First-principles data

According to GGA-PBE, a Ba1 Sn1(100) slab (space group Cmcm) (10.7 Å film) has a surface energy of 0.67 J m-2.

At the r2SCANh level, ordered Sc0.5Al0.5N (space group P4/mmm) shows a calculated VBM–CBM gap of 1.82 eV.

According to MACE-MPA-0 (machine-learned potential), a Mg1 S1 Se1 Zn1(11-20) slab (space group P3m1) (16.1 Å film) has a surface energy of 0.29 J m-2.

According to GGA-PBEsol, a (11-20) thin film of In1 Li1 S2 (about 8 Å thick (on the ordered crystal's own axes)) has a calculated lowest direct bandgap of 2.522 eV.

At the EAM (force field) level, TaWCo6 (space group P-6m2) shows an elastic modulus C11 of 127.9 GPa, an elastic modulus C12 of 388.1 GPa, an elastic modulus C13 of 144.2 GPa, an elastic modulus C33 of 355.1 GPa and an elastic modulus C44 of 47.17 GPa.

According to GGA-PBE, O5 Ta2 (space group Cmmm) has an a-axis lattice constant of 3.871 Å, a b-axis lattice constant of 13.15 Å, a c-axis lattice parameter of 3.891 Å, a density of 7.410 g/cc, an average distance from each atom to its closest neighbor of 1.949 Å and a min. internuclear distance of 1.915 Å. Experimentally, O5 Ta2 (phase not stated) has a density of 8.2 g/cm³ (printed as specific gravity).

According to GGA-PBE, Cd substituting for Cu in Cu2NiTi3S8 (space group R-3m) (1 in 4) has an a-axis lattice constant of 7.079 Å, a c-axis lattice parameter of 17.64 Å, a ⟨d⟩ from the doped site to its 4 NNs of 2.461 Å and a lattice volume change on a per-atom basis of 3.406 %.

According to GGA-PBE, MgZn3Cd2O6 (space group Cm) has an average volume per atom of 13.7 A^3/atom.

According to LAK, Pb2 S1 Se2 Sn2 Te1 (space group Pmmm) (remark: doubtful: the cell and its end members may not have kept one structure) has a mixing energy relative to Pb4SSe2Te and Sn4SSe2Te in the Pmmm structure of 6.477 meV atom⁻¹.

According to GGA-PBEsol, the (001) surface of strontianite (SrCO3) (8.4 Å film) has a surface energy of 0.62 J m-2.

According to GGA-PBEsol, an Au2 Cu1 Sn1(110) slab (space group P4mm) (10.1 Å film) has a mean density of states in a window of roughly ±0.2 eV centred on E_F of 0.386 states/eV per atom.

According to GGA-PBE, the (10-10) surface of HfTi2N3 (space group P-3m1) (8.0 Å film) has a mean density of states in a window of roughly ±0.2 eV centred on E_F of 0.518 states/eV per atom.

According to GGA-PBE, a C49 HfSi2(001) slab (space group Cmcm) (5.5 Å film) has a work function Φ of 4.12 eV. Measurements on HfSi2 (Cmcm) find a work function of 4.51 eV (298 K).

According to RPBE, the (110) surface of Ta (space group Im-3m) (9.3 Å film) has a mean density of states in a window of roughly ±0.2 eV centred on E_F of 1.277 states/eV per atom.

At the WC level, a neutral germanium vacancy in Ge1 S2 Si1 Zr2 (space group P-4m2) (24-atom cell) shows a calculated electronic gap between occupied and empty levels of 0.000 eV.

According to PW91, a neutral arsenic vacancy (site 3 of 3) in Al2 As3 Ga2 Sb1 (space group R3m) (32-atom cell) has a calculated electronic gap between occupied and empty levels of 0.000 eV.

According to HSEsol, the (100) surface of MgSb2O6 (space group P42/mnm) (9.4 Å film) has an E_vac − E_CBM of 6.13 eV.

According to GGA-PBEsol, Cu3 Ni1 (space group Pm-3m) has a Debye temperature (elastic) of 383.0 K.

At the HSE06@PBE level, monoclinic NaOH (space group P21/m) shows a calculated lowest direct bandgap of 4.826 eV.

According to rev-vdW-DF2, Fe substituting for Pt (site 3 of 3) in Pt4SSe7 (space group Pm) (1 in 8) has a mean density of states in a window of roughly ±0.4 eV centred on E_F of 0.368 states/eV per atom.

At the AM05 level, a neutral As vacancy (next to 2 Ga and 2 In) in In4Ga3As7 (space group P1) (28-atom cell, from the pure elements) (remark: doubtful: it includes the strain energy of another functional's geometry) shows a formation energy E_f of 2.60 eV.

At the Stillinger-Weber (force field) level, a Hg1 S1 Se1 Zn1(11-20) slab (space group P3m1) (8.1 Å film) shows a surface energy of 0.79 J m-2.

According to GGA-PBEsol, a Ge2 Ni1 Pt1(010) slab (space group Pmc21) (18.2 Å film) has a mean density of states in a window of roughly ±0.2 eV centred on E_F of 0.448 states/eV per atom.

According to LDA, a free-standing 2D crystal of Pt1 S1 Se3 Sn1 (space group Pm) (1 layer) (remark: doubtful) has an ionization potential (IP) of 5.53 eV.